First-principles data

Calculations on a vertical heterostructure of one PtSe<sub>2</sub> monolayer on one polar α-In<sub>2</sub>Se<sub>3</sub>-type In<sub>2</sub>Te<sub>3</sub> monolayer ((2×2)/(√3×√3)R30° supercell, polar layer strained to match, polarization pointing away from PtSe<sub>2</sub> on its octahedral side) with optB86b-vdW (remark: not checked against measurements) yield an electrostatic potential jump across the slab, top minus bottom vacuum of -0.956 V. Calculations on monolayer H-MoTe2 on a polar monolayer of α-In2Se3 (2×2 on √3×√3 cells, rotated by 30°, the polar layer strained to fit, the polar layer's dipole towards H-MoTe2, which lies on its fourfold side) with optB86b-vdW (remark: not checked against measurements) yield an electrostatic potential jump across the slab, top minus bottom vacuum of 1.246 V. Calculations on AlGaTe<sub>3</sub> monolayer, α-In<sub>2</sub>Se<sub>3</sub> structure, tellurium-aluminum-tellurium-gallium-tellurium from the bottom (reversed state with the fourfold cation uppermost, in-plane lattice held at the polar value, polar state having the fourfold cation beneath) with r2SCAN+rVV10 (remark: not checked against measurements; the polar form is unstable) yield an electrostatic potential jump across the slab, top minus bottom vacuum of 1.267 V. With HSE06 on r2SCAN+rVV10 geometries, we obtain for AgAlP<sub>2</sub>Se<sub>6</sub> (monolayer, CuInP<sub>2</sub>S<sub>6</sub>-type) (up-polarized, optimized from a polar initial structure) (remark: not checked against measurements; it has no polar well) an electrostatic potential jump across the slab, top minus bottom vacuum of 0.001 V. With HSE06-D3(BJ) on r2SCAN+rVV10 geometries, we obtain for monolayer HfS2 on a polar monolayer of CuInP2Se6 (√3×√3 on 1×1 cells, rotated by 30°, the polar layer strained to fit, the polar layer's dipole away from HfS2, which lies on its side without the Cu) (remark: not checked against measurements) an electrostatic potential jump across the slab, top minus bottom vacuum of -0.400 V.